Simulation summary

Calculations on the ThPd$_2$Si$_2$(100) surface in I4/mmm (4.2 Å thick layer) with DFT (r2SCAN) yield a calculated band gap of 0.00 eV.
Calculations on MgZnO2 in C2/m with SevenNet-0 (machine-learned potential) yield an energy of formation of -2.04 eV per atom.
When GaN (F-43m) is measured, the band gap is 3.27 eV (sphalerite). With GLLB-SC, we obtain for cubic gallium nitride a calculated band gap of 3.00 eV.
With rev-vdW-DF2, we obtain for SnGe3O8 in P2 a calculated band gap of 1.04 eV.